Calculated properties

wurtzite zinc oxide, substitutional Na impurity at the Zn site neighboring a substitutional Na impurity at the Zn site, charge -1, spin 1/2, about Cs symmetry, nucleus: Zn with 4 O at 1.96 to 1.98 Å, 4.81 Å from the atom with the most spin, mean of 2 alike by r2SCAN on HSE06 geometries => quadrupole coupling eQVzz/h of ⁶⁷Zn -2.77 MHz, net spin on the atom (in its Voronoi cell) 0.003 electrons